Simulation summary

Formula & Space group & Functional & Computed band gap [eV] & lab value \\
\hline
Li6CuFe2O10 & P-1 & r2SCAN+U & 0.00 & - \\
Cs2PtN2 & Immm & DD-r2SCANH with spin-orbit coupling & 1.48 & - \\
LuVO4 & Cmcm & r2SCAN+U & 3.66 & LuVO4 (I41/amd): band gap = 3.8 eV (single crystal) \\
LuOF & R-3m & r2SCAN meta-GGA & 5.67 & - \\